Simulation summary

## hexagonal GaN, start: r²SCAN
GW (G0W0@r2SCAN) results
calculated band-gap energy: 3.51 eV
measured: band gap 3.4 eV (wurtzite, at Γ)

## alpha-V2Cu3O8, neutral Va_V, V-rich
r2SCAN+U results
formation energy: 10.63 eV

## α-N2O4
r2SCAN+rVV10 results
bulk modulus: 14 GPa
measured: N2O4 (ionic nitrosonium nitrate, orthorhombic, Pna21): bulk modulus 42.3 GPa (298 K, Vinet fit, extrapolated to zero pressure, X-ray diffraction compression)

## ErCu4Ag (F-43m)
r²SCAN results
remark: +2.04 eV on another face
r2SCAN adsorption energy of H relative to that of S: 2.35 eV

## GaMg2AgTe4 (I-4)
HSE06 results
calculated minimum direct energy gap: 1.93 eV
calculated band gap in the presence of spin-orbit coupling: 1.68 eV
calculated density: 4.73 g cm⁻³
ΔE vs. competing phases: 18 meV/atom

## SnRh5Hf2 (Pbam), H_i
r²SCAN results
binding energy of a single interstitial H atom: -0.03 eV
relaxation volume of one H interstitial: 3.4 Å3
change in total magnetic moment of the cell on adding one H atom: 0.00 μB

## ZnIrNb (F-43m)
r²SCAN results
V/N: 18.1 Å3/atom

## MoZnN2 (P63mc)
r2SCAN+rVV10 results
net magnetization: 0.00 μ_B/atom

## Sc3Si5 (P-62m), (20-21) surface
r2SCAN+rVV10 results
electron work function: 4.08 eV

## L12-ordered Au3Ag
r2SCAN+rVV10 results
G-modulus: 27 GPa
E: 75 GPa

## VPbO3 (P4mm), start: r²SCAN
G0W0@r2SCAN results
G0W0 quasiparticle band gap (r2SCAN starting point): 2.23 eV
smallest same-spin direct gap from G0W0 on top of r²SCAN: 2.41 eV
spin splitting of the conduction band edge (r2SCAN+G0W0): 0.00 eV
VBM spin splitting from G0W0 with an r2SCAN starting point: 0.00 eV

## TiMgN2 (R-3m)
r²SCAN results
elongation of the equilibrium crystal shape: 1.01
flatness of the equilibrium crystal shape: 1
dominant facet family's share of the equilibrium crystal shape (ECS) area: 100 %
area-weighted mean surface energy from the Wulff construction: 1.205 J m-2
ΔEf (5 nm particle): -1.455 eV per atom
sphericity of the equilibrium crystal shape: 0.81

## ordered ZnSn0.5Si0.5As2 (I-4)
HSE06 results
calculated minimum direct energy gap: 1.37 eV
calculated band gap in the presence of spin-orbit coupling: 1.26 eV

## ZrAsS (Immm)
r2SCAN+rVV10 results
lowest antisite pair formation energy: 3.92 eV

## MoPrO4Br (C2/m)
HSE06 results
remark: 4f levels left out
calculated band-gap energy: 3.06 eV

## AgCdInS3 (C222)
r2SCAN+rVV10 results
formation energy: -0.62 eV per atom

## (1 5 0) ZnHf2N surface (Cmcm)
RPBE results
remark: on (150), next to Hf and Zn
RPBE energy barrier for N2 dissociation from the molecularly adsorbed state: 0.59 eV
E_ads(dissociated N2, adjacent fragments, RPBE): -1.38 eV

## (1 0 1) Sn3CuK surface (I4mm)
r²SCAN results
remark: on the second side of (101), C next to Cu and K, H to Cu and Sn
r2SCAN energy of CH4 fragments coadsorbed on neighboring sites: 1.16 eV

## LiLaAl (Imma)
r²SCAN results
r.m.s. velocity on the Fermi surface: 4.54 10⁵ m/s
ωp (E ∥ a): 2.90 eV
ωp,b: 4.60 eV
plasma frequency along the c axis: 3.35 eV

## Zn2MgS3 (Cc)
r2SCAN+rVV10 results
bulk modulus: 74 GPa

## Pt2Ca3Ge3 (Cmcm), neutral v_Pt, Pt-rich
GGA-PBEsol results
formation energy: 2.51 eV

## Co3MnGe2 (P-3m1)
r²SCAN results
G-modulus: 87 GPa
E: 228 GPa

## SnHgAg2Te2S2 (P1), no spin
r2SCAN+rVV10 results
V/N: 28.0 Å3/atom

## Ag3Fe13 (P4/mmm)
r²SCAN results
V/N: 12.9 Å3/atom